Computed values

| formula | space group | system | theory | remark | result |
|---|---|---|---|---|---|
| two-atom system of uncharged Al and Sn in free space | - | pair energy minus the sum of the isolated-atom energies, lowest state found | scalar-relativistic LDA | not checked against measurements; the basis may hold a barely bound electron too tightly | two-body interaction energy at 0.4 Å separation 2304.0 eV |
| amorphous hydrogenated carbon (a-C:H) containing 36 at.% hydrogen (C₉₆H₅₄ model) | - | one Cl2 molecule, most favorable site in one cell, center to nearest glass atom 1.66 Å before insertion, shortest contact after insertion 1.93 Å for Cl–H | PBE0-D3(BJ) on r2SCAN+rVV10 geometries | not checked against measurements; the glass is a bond-switching model; for the intact gas, which may also react with the glass | incorporation energy relative to the isolated gas species (negative if bound) 4.10 eV |
| Al2CuMg | Cmcm | - | PBEsol | not checked against measurements | Fermi surface area (both spin channels included) 25.5 Å⁻²; vF (Fermi-surface average) 10.3 ×10⁵ m/s; density of states at the Fermi level 0.271 states/(eV atom) |
| an intermediate of the gas-phase ligand exchange ZnCl2 + AlI3 → ZnClI + AlClI2 | - | singlet, with both the old and the new bonds | PBE0-D3(BJ)//ωB97X-D3(BJ) | not checked against measurements | H_rel (298 K, separated reactants as zero) -130.1 kJ mol⁻¹ |
| ZrAl3-type Pd3In | I4/mmm | r2SCAN structure | r2SCAN with spin–orbit coupling | - | vF (Fermi-surface average) 6.28 ×10⁵ m/s |
| parallel bilayer of BN midway between Ab Bc and Ab Ca stacking | - | εxx = εyy = -1%, atomic planes listed from the bottom, A/B/C for anions and a/b/c for cations | HSE06-D3(BJ) on r2SCAN+rVV10 geometries | not checked against measurements; sensitive to the layer spacing, which this method didn't relax | energy relative to Ab Bc stacking 3.40 meV per unit cell |
| gaseous MoH4 | - | - | PBE0-D3(BJ) | - | broken-symmetry (BS) singlet energy referenced to the triplet 46.7 kJ mol⁻¹ |
| slab model of the monoclinic Hf₀.₅Zr₀.₅O₂ (001) surface (P21/c, free-standing, 6 cation layers) | - | 1 H₂O adsorbed on each side of the slab per 27 Å² cell, alternating Hf and Zr cation planes | r2SCAN on r2SCAN+rVV10 geometries | not checked against measurements; sensitive to the arrangement of H | size of the vacuum-level shift from one face to the other 0.10 eV |